Simulation summary

GaInSSe in #187, neutral Ga-on-In antisite defect (Ga(In)), 32-atom cell, μ_i = μ_i(pure element) by PBE+D3(BJ) (remark: doubtful) → E_form -0.19 eV
GaInSb2 in #1, neutral Ga-on-Sb antisite defect (Ga(Sb)) (next to 3 Ga and 1 In), 36-atom cell, μ_i = μ_i(pure element) by DFT-LDA (remark: doubtful: it includes the strain energy of another functional's geometry) → E_form 1.22 eV
Al10MoW in #149, neutral Al monovacancy (V(Al)) (site 2 of 5), 36-atom cell, μ_i = μ_i(pure element) by GGA-PBE → E_form 1.89 eV
C2ScTa in #166, neutral C interstitial (C(i)), 28-atom cell, μ_i = μ_i(pure element) by PW91 (remark: doubtful: it includes the strain energy of another functional's geometry) → E_form 3.56 eV
Ga2O8Sc2Si in #12, neutral Ga-on-Sc antisite defect (Ga(Sc)), 39-atom cell, μ_i = μ_i(pure element) by GGA-PBEsol → E_form 3.83 eV
Hf3N4O6Ti3 in #38, neutral Hf-on-Ti antisite defect (Hf(Ti)) (next to 3 N and 3 O), 48-atom cell, μ_i = μ_i(pure element) by SevenNet-0 (machine-learned potential) → E_form -1.14 eV
zincblende SiSn, neutral Li at an interstitial site (Li(i)), in the tin-rich limit, using a cell of 32 atoms by GGA-PBEsol → E_form 0.04 eV
SSe7Sn4, neutral Sn monovacancy (V(Sn)) (site 4 of 4) in a sheet, 36-atom cell, μ_i = μ_i(pure element) by MACE-MPA-0 (machine-learned potential) → E_form 3.25 eV
MoS3SeV in #156, neutral Se monovacancy (v(Se)), 24-atom cell, μ_i = μ_i(pure element) by PET-OMat-S (machine-learned potential) (remark: doubtful: it includes the strain energy of another functional's geometry) → E_form 2.42 eV
Ge3Si4Sn in #156, neutral Si monovacancy (V(Si)) (next to 1 Ge and 3 Sn), 32-atom cell, μ_i = μ_i(pure element) by r²SCAN → E_form 1.21 eV
Ru3Ta in #221, neutral Ta monovacancy (V(Ta)), in the tantalum-rich limit, using a cell of 32 atoms by GGA-PBEsol → E_form 4.74 eV
C2SiTi in #156, neutral Ti monovacancy (V(Ti)) (site 3 of 3), 36-atom cell, μ_i = μ_i(pure element) by r²SCAN → E_form 7.82 eV